Simulation summary

## bare Mo(110), surface Mo atom (bonded to 10 Mo, and to Cl of the adsorbate; level with the adsorbate-free surface's top heavy atom; one of 4 alike) beside intact adsorbed HfCp2Cl2, coverage 0.89 per nm²
r²SCAN on r²SCAN+rVV10 geometries results
remark: at best metastable, as a reacted form is lower
ground-state QTAIM charge of Mo: 0.01 e
QTAIM charge of Mo in the presence of the core hole, including the hole's charge: -0.41 e